SrRhGa [P4/nmm], (100) surface, 4.4 Å film | DFT-HSE06 | E_vac − EF 3.03 eV
ZrCoSi [Pnma] | DFT-r2SCAN | atomic volume 14.6 Å3/atom
tetragonal Ti6RuFe(1 0 0) slab [No. 139], film thickness 8.5 Å | DFT-PBEsol | near-Fermi-level density of states (DOS, window half-width ≈ 0.2 eV) 1.077 states/eV per atom
tetragonal WO3 [No. 113] | DFT (LDA) | calculated widest band gap in the vicinity of the Fermi level 1.031 eV | calculated ε(lowest unoccupied) − ε(highest occupied) 1.031 eV [experiment: WO3 (P21/c): band gap = 2.7 eV (n-type)]